Be3TeSe2 (No. 44) by HSE06 hybrid DFT => N_v*K* for holes (HSE06) 1.6, smallest principal hole effective mass (HSE06) 0.18 m_e, m_h* in the heaviest direction (HSE06) 2.22 m_e, minimum vertical separation between the two highest valence bands near the VBM (HSE06) 0.24 eV, assured hole complexity factor calculated with the HSE06 hybrid functional 1.6, assured hole density-of-states effective mass (HSE06) 0.52 m_e
lanthanum orthotantalate (No. 15) by r2SCAN meta-GGA => calculated energy gap 4.60 eV
Al8Zn5 (No. 87) by r2SCAN meta-GGA => enthalpy of formation 0.04 eV/atom
NbSr3LiO6 (No. 167) by GGA-PBEsol => mean atomic volume 13.8 Å³/atom
Sc4WRu5 (P4/m) by r2SCAN meta-GGA => mean atomic volume 16.0 Å³/atom
Pb2MgWO6 (Pnma) by r²SCAN+rVV10 => elastic shear modulus 64 GPa, Young modulus 160 GPa
AuY2LaO6 (No. 2), neutral vacancy on the O sublattice (V_O), O-rich by r2SCAN meta-GGA => ΔE_f 2.38 eV
Ni4Cu3NdO12 (No. 204) by r2SCAN meta-GGA (remark: 4f moments left out) => net magnetic moment μ 0.20 Bohr magnetons per atom